DFT results

TiRuO4 (Cmmm), (100) surface, 12.9 Å film by SevenNet-l3i5 (machine-learned potential) -> surface energy 0.96 J/m^2
Cd4SSe3(010) slab (Cm), 6.5-Å-thick slab by HSE06@PBE -> ionization potential (IP) 6.48 eV
Ag2As2Sr(100) slab (P4/nmm), 6.6-Å-thick slab by PBEsol -> work function Φ 4.21 eV
4H-SnS2 (P63mc), sheet, 4 layers by LDA (remark: doubtful) -> ionization potential (IP) 6.76 eV; vs observed: SnS2 (P-3m1): ionisation energy = 6.44 eV (single crystal, 300 K, slight surface contamination, possible band bending, XPS)
BiIMnSe2 (C2/m) by MACE-MPA-0 (machine-learned potential) -> E_form -0.49 eV/atom
Br5Cl3Cs12O2 (R32) by SevenNet-0 (machine-learned potential) -> G_VRH 4.75 GPa, Hill-averaged Young's modulus 12.34 GPa, ω_max(Γ) of the simulation cell 177.0 cm-1, mixing energy relative to Cs6OCl4 and Cs6OBr4 in the R-3c structure 5.557 meV/atom, VRH Poisson's ratio 0.298, longitudinal sound velocity v_l (polycrystalline) 2.126 km/s
HfSSe (P3m1), vanadium substituting for Hf, site fraction 1/9 by PET-OMat-S+D3(BJ) (machine-learned potential) -> substitution energy 2.69 eV
MoO6W (Pm), 2D form, 1 layer thick by HSE06@PBE (remark: doubtful) -> ionization potential (IP) 9.93 eV
MoTe4W (C2/m), 2D form, layer count 2 by rVV10 -> mean distance to the closest neighbouring atom 2.765 angstrom, distance between the outermost atomic planes 10.78 angstrom, mean interlayer spacing ⟨d⟩ 7.125 angstrom
PdSe2 (Pa-3), (001) surface, 6.2 Å film by MACE-MPA-0 (machine-learned potential) -> surface energy 0.17 J/m^2
perovskite LaLuO3, Cl(O) center (4-fold site), 4.17% Cl-doped by PBEsol -> unit-cell parameter a 5.960 angstrom, lattice parameter b 8.538 angstrom, unit-cell edge length c 5.829 angstrom, ⟨d⟩ from the doped site to its 4 NNs 2.671 angstrom, relative variation of the volume per atom 3.034 %
CSi (Cm) by r2SCAN -> unit-cell parameter a 11.38 angstrom, lattice parameter b 3.093 angstrom, unit-cell edge length c 5.071 angstrom
COScTa (P-6m2) by PBEsol -> unit-cell parameter a 3.113 angstrom, unit-cell edge length c 10.74 angstrom
Al2GaInN4(010) slab (Cm), 4.8-Å-thick slab by PBEsol -> ionization potential (IP) 5.34 eV
PtRu5 (P-6m2), V(Ru)⁰ center (site 2 of 3), 24-atom supercell at +1.5% (0001) epitaxial strain by r2SCAN+SOC -> density of states within about 0.4 eV of the Fermi energy 1.061 states/eV per atom
In3N7Sc2Y2 (Imm2), C(N) center (site 1 of 7), 7.14% C-doped by r2SCAN+rVV10 (remark: doubtful: the moment doesn't fit the electron count, so bands are partly filled on this k-mesh) -> net spin magnetisation per cell 0.875 μ_B, maximum spin magnetic moment on a single atom 0.338 μ_B
GeSiW (C2/m), V(W)⁰ center, supercell of 36 atoms by r2SCAN -> mean radial displacement of the defect's first coordination shell (positive outward) -0.043 angstrom, largest displacement of a host atom 0.132 angstrom
Hg2STe (R3m), As(Te) center, site fraction 1/7 by r2SCAN -> unit-cell parameter a 4.383 angstrom, unit-cell edge length c 21.76 angstrom, ⟨d⟩ from the doped site to its 4 NNs 2.558 angstrom, relative variation of the volume per atom -1.939 %
CoNiSi4 (R-3m) by PBE (remark: doubtful) -> density of states within about 0.2 eV of the Fermi energy 0.192 states/eV per atom
P2Te6TiV (C2) by rVV10 -> density of states within about 0.4 eV of the Fermi energy 0.580 states/eV per atom, spin polarisation near the Fermi level 14.70 %, maximum spin magnetic moment on a single atom 1.886 μ_B
Al2CO (P-6m2), (11-20) surface, 10.4 Å film by HSE06@PBE -> EA 2.56 eV
Janus SnSSe (P3m1), sheet, 5 layers by r2SCAN+rVV10 -> cleavage energy 0.29 J/m^2
MoS2Se2W (Cm), 2D form, layer count 2 by LDA -> hole effective mass (harmonic mean over directions) 1.373 m_e
LaOS(110) slab (Cmce), 5.4-Å-thick slab by HSE06+D3(BJ) -> EA 1.45 eV
InLiO6Ti2 (R3) by PBEsol -> unit-cell parameter a 5.101 angstrom, unit-cell edge length c 14.26 angstrom
GeSe6Sn2, 2D form by PBE -> EA 5.47 eV
zinc-blende InP (F-43m), neutral P-on-In antisite, 32-atom cell by LDA -> mean radial displacement of the defect's first coordination shell (positive outward) -0.113 angstrom, largest displacement of a host atom 0.113 angstrom
Ni6CuAg2In3 (P-6m2) by PET-OMat-S (machine-learned potential) -> bulk modulus B_0 108 GPa
PtSe2, 2D form by r2SCAN (remark: doubtful: the average over energy may be far from the value at the Fermi level itself, and can even change the other way) -> density of states within about 0.4 eV of the Fermi energy 0.005 states/eV per atom
AlGa2In3S3Se3, 2D form by PBE0@PBE (remark: doubtful) -> EA 3.20 eV
Al2GaN4Sc (P3m1), V(N)⁰ center (next to 3 Ga and 1 Sc), supercell of 32 atoms by PBEsol -> mean radial displacement of the defect's first coordination shell (positive outward) -0.077 angstrom, largest displacement of a host atom 0.157 angstrom
Pt2NiCd (C2/m), (010) surface, 5.5 Å film by LDA -> surface energy 2.12 J/m^2